Computed values

formula; space group; system; method; remark; result
Mo4TeSe2S5; -; isolated sheet; sX-LDA; -; calculated band gap 1.78 eV
BaYNO; #29; (010) facet, film 8.4 angstroms in thickness; HSE06; -; "average distance from each atom to its closest neighbor 2.294 Å; geometric slab thickness excluding atomic radii 6.126 Å; shortest interatomic distance d_min 2.193 Å"
Sc3ZrPd12; #123; neutral vacant scandium site (site 2 of 2), 32 atoms per supercell, pure elements as reference; r2SCAN+SOC; doubtful: it includes the strain energy of another functional's geometry; defect formation enthalpy ΔHf 5.04 eV
Hf8PtAu15Al8; F-43m; -; PBEsol; doubtful; electronic density of states near the Fermi level (within about 0.4 eV) 0.275 states/eV per atom
LaTiSb2; #129; neutral titanium-on-lanthanum antisite defect, 32 atoms per supercell, pure elements as reference; vdW-DF-cx; doubtful: it includes the strain energy of another functional's geometry; defect formation enthalpy ΔHf 3.18 eV
HfNi2As2; #164; -; vdW-DF-C09; -; electronic density of states near the Fermi level (within about 0.2 eV) 0.589 states/eV per atom
ZrTi3Nb2Sb2; I4mm; -; WC; -; electronic density of states near the Fermi level (within about 0.4 eV) 0.804 states/eV per atom
Ga2SeS; -; Bi substituting for Se in a sheet, 1 in 8; PBEsol; -; substitutional energy 2.45 eV
Ta3Si5C8; #156; -; PET-OMAD-S (machine-learned potential); -; K0 205 GPa
NbCu2; #139; -; BEEF-vdW; -; "electronic density of states near the Fermi level (within about 0.2 eV) 0.737 states/eV per atom; ⟨vF⟩ 5.528 10⁵ m/s"
Cd2SiGeO6; #146; -; r2SCAN; -; volume per atom 10.9 Å³ per atom
BaRuIrAs2; I-4m2; -; PET-MAD-S 1.6 (machine-learned potential); -; "elastic constant C44 29.30 GPa; Poisson's ratio (Hill) 0.266; speed of sound (longitudinal, polycrystalline) 3.926 km s⁻¹; transverse sound velocity vt of the polycrystalline aggregate 2.217 km s⁻¹; Debye temperature from elastic constants 264.0 K"